Simulation summary

With r2SCAN+rVV10, we obtain for Hf(NMe2)4 adsorbed on fluorinated MgO(111), with 13.1 bridging F per nm² (coverage 1.09 per nm², intact) (remark: a dense layer's value rather than a lone molecule's) a shortest nonbonded distance from adsorbate Hf to surface F of 3.55 Å and a largest change in Hf-N bond length on adsorption of 0.012 Å.